Computed values

BeSe2Te4Zn5 [P3m1, trigonal]; PBEsol; cell volume per atom: 25.0 Å³ per atom
BaFeO6ScSr [F-43m, cubic]; SevenNet-0 (machine-learned potential) (remark: not the ground state); lowest q = 0 optical phonon frequency ν_opt (minus sign if imaginary): 81.32 cm-1